Calculations on TaWGe (P4/nmm) (on the lattice of TaVGe) with DFT-PBEsol yield a DOS near E_F (about ±0.2 eV) of 0.526 states/eV per atom, a Drude plasma energy ħω_p averaged over directions of 5.208 eV, a Drude plasma frequency for light polarized in the basal plane of 5.952 eV, a Drude plasma frequency for light polarized along c of 3.243 eV, a direction-averaged ρλ of 10.39 10⁻¹⁶ Ω m² and a ρ_0λ within the basal plane of 8.326 10⁻¹⁶ Ω m².

With r2SCAN+D4, we obtain for LiLuC₂O₆ (R3̄) (+2.4% uniaxial strain along [0001]) a static dielectric constant of 10.9.

Calculations on CaRuO₄ (I4₁/a) (+1% biaxial strain in the (001) plane) with vdW-DF-cx yield a largest local magnetic moment (spin contribution) of 0.926 μ_B.

With DFT-PBEsol, we obtain for Sr₂CdPAs (P2₁/m) an electron effective mass of 0.38 mₑ.

With DFT-PBEsol, we obtain for TmSc2O4I (P4/mmm) a lowest optical phonon frequency at Γ (imaginary shown as negative) of -35.00 cm^-1.

With CHGNet 0.3.0 (machine-learned potential), we obtain for HfTaPt₁₀ (C2/m) (-3% biaxial strain in the (001) plane) a lowest optical phonon frequency at Γ (imaginary shown as negative) of 35.97 cm^-1.

Calculations on Cs₄NaLi₃Se₄ (I4̄2m) with DFT-r2SCAN yield a static dielectric constant of 9.0.

Calculations on SnSi3 (Imm2) (-0.8% uniaxial strain along [001]) with CHGNet 0.3.0 (machine-learned potential) yield a lowest optical phonon frequency at Γ (imaginary shown as negative) of 36.28 cm^-1.

With OFR2, we obtain for AgAl₅ (P3̄m1) a calculated electronic band gap of 0.00 eV.

Calculations on Sn₄PbS₂Se₃ (Imm2) (at 3 GPa) with DFT-HSE06 yield a V/N of 25.2 Å^3/atom.

Calculations on CaPtGa₆ (P4/mmm) with DFT-HSE06 yield a calculated electronic band gap of 0.00 eV.

Calculations on Sc₃S₂ (R3̄m) with DFT-PBEsol yield a bulk modulus B_0 of 89 GPa.

Calculations on ZnTa₂O₆ (Imm2) with DFT-r2SCAN yield a lowest optical phonon frequency at Γ (imaginary shown as negative) of 82.33 cm^-1, an average electronic part of the relative permittivity of 5.100 and a mean long-wavelength refractive index of 2.258.

Calculations on Pd3HfSe5 (R3) with DFT-PBEsol yield a lowest optical phonon frequency at Γ (imaginary shown as negative) of 62.86 cm^-1.

Calculations on Y₂CBr₂ (R3̄m) (+2.4% shear strain between [11-20] and [0001]) with r2SCAN+D3(BJ) yield a calculated electronic band gap of 1.16 eV.

With DFT-PBEsol, we obtain for ε-Cu3Sn (Pmmn) (-3.6% biaxial strain in the (010) plane) a DOS near E_F (about ±0.2 eV) of 0.242 states/eV per atom and a mean in-plane stress σ_∥ (positive = tensile) of -6.390 GPa.

Calculations on Y₃AlN₄ (R3̄m) with PBEsol on HSE06 bands + SOC (remark: doubtful) yield a p-type carrier mobility at 300 K (orientational average) of 218.7 cm2/V·s and a μ_h in the basal plane at 300 K of 157.9 cm2/V·s.

Calculations on GeSi₅ (C2/m) with DFT (LDA) yield a calculated electronic band gap of 0.45 eV.

Calculations on Hf2GeAs3 (P-4m2) with vdW-DF3-opt1 (remark: doubtful) yield a DOS near E_F (about ±0.4 eV) of 0.356 states/eV per atom.

Calculations on Ti₃Ir₂NiAl₃ (P6̄2m) (+1.5% biaxial strain in the (0001) plane) with DFT-HSE06 yield a lowest optical phonon frequency at Γ (imaginary shown as negative) of 101.3 cm^-1.

With DFT-HSE06, we obtain for Ga₃BP₄ (Amm2) a calculated E_g^dir of 1.571 eV.

With DFT-HSE06, we obtain for Al₇NP₆ (I4̄m2) (on the lattice of Ga7NP6) a lowest optical phonon frequency at Γ (imaginary shown as negative) of 83.60 cm^-1.

With PET-OMat-S (machine-learned potential), we obtain for TaNi (P4/nmm) an enthalpy of formation of -0.24 eV per atom.

Calculations on Sn₂SSe₃ (C2) with DFT (LDA) (remark: doubtful: it relaxed to a cell whose proportions differ from the given one's by over 8%) yield an electron effective mass of 0.16 mₑ.

With rVV10, we obtain for Ta₃NbTe₈ (R3̄m) a lowest optical phonon frequency at Γ (imaginary shown as negative) of 52.75 cm^-1.

With PET-OMAD-S (machine-learned potential), we obtain for BaMg₂N₂ (P3̄m1) (remark: without LO-TO splitting) an ω_max(Γ) of 477 cm^-1.

Calculations on Re₃Al₂Si₄ (C2) with PET-MAD-S 1.6 (machine-learned potential) yield a V/N of 13.3 Å^3/atom.

Calculations on AuLi3 (Pm-3m) with DFT-r2SCAN yield a crystal density of 5.848 g cm⁻³, a ⟨d_NN⟩ of 2.796 Å, a length of lattice vector a of 3.954 Å and an average Li-site bond length (12 nearest neighbors) of 2.796 Å.

Calculations on Hf₂CrN (P6₃/mmc) with MACE-MPA-0 (machine-learned potential) (remark: not the ground state) yield a V/N of 15.1 Å^3/atom.

With PET-OMAD-S+D3(BJ) (machine-learned potential), we obtain for BiAlSb₂S₆ (R3m) an enthalpy of formation of -0.57 eV per atom.

Calculations on AuCuZn (P3m1) with r2SCAN+SOC (remark: doubtful: it includes the strain energy of another functional's geometry) yield an enthalpy of formation of -0.11 eV per atom.

With MACE-MPA-0 (machine-learned potential), we obtain for TaNb3W2Mo2 (I4mm) a V/N of 17.0 Å^3/atom.